Calculated properties

r2SCAN meta-GGA run on Sc2RhPd in P4/mmm finished: electronic density of states at the Fermi level N(EF) = 0.52 per eV per atom
r²SCAN+rVV10 run on Y2ZrSb3 in I4/mmm finished: computed energy band gap = 0.00 eV
r2SCAN meta-GGA run on Ra2SrSc2O6 in I4/mmm finished: radium electric field gradient (Vzz) = -6.30 ×10²¹ V/m², (Vxx − Vyy)/Vzz at the Ra site = 0.00, strontium electric field gradient (Vzz) = -2.85 ×10²¹ V/m², (Vxx − Vyy)/Vzz at the Sr site = 0.00, absolute value of the nuclear quadrupole coupling constant of strontium = 21.0 MHz, highest nuclear quadrupole resonance frequency of strontium = 3.51 MHz
r2SCAN meta-GGA run on La2Ir4SnSb3 in P-4m2 finished: avg. Bader charge (La) = 1.62 e, avg. Bader charge (Ir) = -1.18 e, avg. Bader charge (Sn) = 0.59 e, avg. Bader charge (Sb) = 0.30 e
r2SCAN meta-GGA run on Y3In4Ge in I4/mcm finished: computed energy band gap = 0.00 eV
r2SCAN meta-GGA run on Zr2Ti3In3 in Immm finished: closest Ti–Ti contact distance = 2.95 Å, shortest Ti–In distance = 3.01 Å, closest Zr–Zr contact distance = 3.04 Å
r2SCAN meta-GGA run on LiLa2InS5 in Cmc2_1 finished: lithium electric field gradient (Vzz) = -0.064 ×10²¹ V/m², (Vxx − Vyy)/Vzz at the Li site = 0.94, absolute value of the nuclear quadrupole coupling constant of lithium = 0.062 MHz, highest nuclear quadrupole resonance frequency of lithium = 0.035 MHz, indium electric field gradient (Vzz) = 4.38 ×10²¹ V/m², (Vxx − Vyy)/Vzz at the In site = 0.03
r2SCAN meta-GGA run on ScMg8 in I4/mmm finished: unscreened plasma energy of the conduction electrons = 4.87 eV, smallest eigenvalue of the unscreened plasma frequency tensor = 4.64 eV, lowest bulk plasmon energy = 11.12 eV, negative of the ratio of the real to the imaginary part of the permittivity at 633 nm = 1.2, fraction of incident sunlight absorbed by an opaque specimen = 21 %, T_lum (film thickness 10 nm) = 20 %
r²SCAN shifted to the HSE06 gap run on ThOTe in P4/nmm finished: long-wavelength refractive index = 2.82, optical permittivity ε_opt = 7.96, index of refraction at 589 nm = 3.30, optical anisotropy Δn in the long-wavelength limit = 0.335, Δn at 589 nm = 0.663, direct absorption onset at α = 1 μm⁻¹ = 1.67 eV
r2SCAN meta-GGA run on HfTi2NiPd3As4 in Pm finished: C44 = 62.0 GPa, C55 = 59.0 GPa, C66 = 66.9 GPa, C15 = -2.8 GPa, C25 = 2.2 GPa, C35 = -7.2 GPa
r2SCAN meta-GGA run on GdMoN3 in C2/c finished: shortest Mo–N distance = 1.76 Å, shortest Gd–N distance = 2.32 Å
r²SCAN+U shifted to the HSE06 gap run on Ba2AcUO6 in P2_1/c finished: long-wavelength refractive index = 1.96, optical permittivity ε_opt = 3.86, index of refraction at 589 nm = 2.00, optical anisotropy Δn in the long-wavelength limit = 0.019, Δn at 589 nm = 0.021, Abbe number Vd = 38